DFT results

Task: estimate the DFT-LDA result for an ordered Mg0.5Zn0.5O(11-20) slab (#160) (6.5 Å slab).
Answer: EA 4.01 eV

Q: What does r2SCAN+D4 give for a delafossite CuGaO2(11-20) slab (#166) (8.9 Å slab)?
A: The EA is 3.71 eV.

Q: What does DFT (r2SCAN) give for an ordered Ga0.5Al0.5P(11-20) slab (#156) (9.6 Å slab)?
A: The EA is 3.82 eV.

Q: What does HSE06@PBE give for a MgO3Zn2(0 1 0) slab (#44) (9.7 Å slab)?
A: The EA is 4.09 eV.